Computed values

| Compound | Space group | System | Functional | Remark | net magnetic moment μ [Bohr magnetons per atom] |
|---|---|---|---|---|---|
| tetragonal MnCoCdSi (110) | P4mm | d_slab = 5.8 Å | r²SCAN+rVV10 | - | 1.06 |
| Fe5Co | P-1 | - | HISS | - | 2.67 |
| tetragonal Co3Ni2Al5 (101) | P4/mmm | d_slab = 11.1 Å | DFT (PBEsol) | - | 0.08 |
| cubic K2VBr6 (111) | Fm-3m | d_slab = 11.7 Å | r²SCAN+D3(BJ)-ATM | - | 0.11 |
| Nb2Co3Cu | Ama2 | (010) surface, 4.1 Å film | DFT (r2SCAN) | - | 0.72 |
| orthorhombic Fe3N2 (001) | Pnma | d_slab = 16.5 Å | HISS | - | 1.86 |
| hexagonal IrCo (11-20) | P-6m2 | d_slab = 4.0 Å | HISS | - | 1.37 |
| Ni2Cu | C2/c | (001) surface, 6.1 Å film | hybrid DFT (HSE06) | doubtful: the cells may be in different spin or electronic states, so their differences needn't come from the stated change | 0.60 |
| La2ZnIrO6 | P21/c | (010) surface, 8.6 Å film | HSE12s | - | 0.10 |
| CsPrS2 | R-3m | (11-20) surface, 4.2 Å film | hybrid DFT (HSE06) | - | 0.50 |
| hexagonal Y3MnAl3SiGe | P-6 | - | DFT (PBEsol) | - | 0.19 |
| orthorhombic GdSeO3Cl (010) | Pnma | d_slab = 10.5 Å | HISS | - | 1.17 |
| tetragonal YVGe (100) | P4/nmm | d_slab = 9.6 Å | r²SCAN+D3(BJ) | doubtful | 0.17 |
| Co3Ni8 | C2/m | - | LDA (VWN) | - | 0.89 |
| YMnGe | - | (001) film, about 14 Å thick (on the ordered crystal's own axes) | DFT (r2SCAN) | - | 1.04 |
| cubic Rb2CoF6 | Fm-3m | - | WC | doubtful: the run may have ended in a false, metastable or unconverged electronic or spin state | 0.55 |